We ran r2SCAN with HSE06 band edges on Ga-site Mg in rhombohedral LaGaO3 [R-3c, #167] and found that its number of unpaired electrons (q = +1) is 0.00, its number of unpaired electrons (q = 0) is 1 and its number of unpaired electrons (q = -1) is 0.00. We ran r2SCAN with HSE06 band edges on a vacancy on the O sublattice in Ba5 O6 Sr1 [C2/m, #12] (8j site at (0.24, 0.34, 0.74)) (remark: further charges may be stable) and found that its number of unpaired electrons (q = +2) is 0.00 and its number of unpaired electrons (q = +1) is 1. We ran r2SCAN with HSE06 band edges on a vacancy on the Se sublattice in chalcopyrite AgGaSe2 and found that its number of unpaired electrons (q = +2) is 0.00, its number of unpaired electrons (q = 0) is 0.00 and its number of unpaired electrons (q = -1) is 1. When a vacancy on the O sublattice in Ge2 N2 O1 [Cmc21, #36] is calculated with r2SCAN with HSE06 band edges, the number of unpaired electrons (q = +2) is 0.00, the number of unpaired electrons (q = 0) is 0.00 and the number of unpaired electrons (q = -1) is 1. When Ti vacancy in alpha-TiNI [Pmmn] is calculated with r2SCAN+rVV10 with HSE06 band edges (remark: further charges may be stable), the number of unpaired electrons (q = +2) is 0.00, the number of unpaired electrons (q = -2) is 0.00 and the number of unpaired electrons (q = -3) is 1. We ran r2SCAN with HSE06 band edges on S-site N in Ag5 S6 Sr2 Y1 [C2/m, #12] (atomic position 4i: 0.13, 0, 0.45) (remark: further charges may be stable) and found that its number of unpaired electrons (q = +1) is 0.00, its number of unpaired electrons (q = 0) is 1 and its number of unpaired electrons (q = -1) is 0.00. We ran r2SCAN+rVV10 with HSE06 band edges on the In self-interstitial in In2 Se3 [Cc, #9] and found that its number of unpaired electrons (q = +3) is 0.00, its number of unpaired electrons (q = +2) is 1 and its number of unpaired electrons (q = +1) is 0.00. When a S antisite on the Ge site in Ge1 Pd1 S3 [C2/m, #12] is calculated with r2SCAN+rVV10 with HSE06 band edges (remark: further charges may be stable), the number of unpaired electrons (q = +1) is 1 and the number of unpaired electrons (q = 0) is 0.00.